Cs2TiTa6O18 (P-3m1): theory against experiment

Density
- calculated, r²SCAN: 6.91 g/cm³
- expt.: 6.93 g/cm³ (powder)